DFT results

SrN in C2/m, (001) surface, 6.6 Å film | optB88-vdW | calculated band gap: 0.00 eV
LaH2I in P-3m1, 2D sheet, 1 monolayer | N12-SX | calculated band gap: 3.11 eV
Y2NiZn in P4/mmm, (110) surface, 9.7 Å film | DFT-HSE06 | calculated band gap: 0.00 eV
VS(11-20) surface in P-6m2, 9.3 Å thick film | DFT-r2SCAN (remark: doubtful) | calculated band gap: 0.00 eV